Simulation summary

compound & space group & case & method & principal ⁷Li hyperfine value (smallest in size) [MHz] & principal ⁷Li hyperfine value (middle in size) [MHz] & principal ⁷Li hyperfine value (largest in size) [MHz] \\
\hline
monoclinic HfO2 & P21/c & Al on Hf's site next to interstitial Li, charge +1, spin 1/2, about C1 symmetry, nucleus: Li with 5 O at 1.88 to 2.08 Å, 1 Al at 2.41 Å and 2 Hf at 2.76 to 2.84 Å, part of the defect, 1.92 Å from the atom with the most spin & HSE & 1.50 & -3.84 & -5.12 \\